vanadium diselenide [P63/mmc] was studied in r²SCAN, where its magnetic moment equals 0.34 μB/atom.
Within r²SCAN, a Mn substitutional on Na (Mn_Na) in WNiLaNaO6 [P21/m] (1 in 4) is found to have a lattice constant a of 5.495 Å, a lattice constant b of 5.507 Å, a lattice constant c of 7.804 Å, a mean distance from the doped site to its 7 nearest neighbours of 2.448 Å and a change in volume per atom of -0.284 %.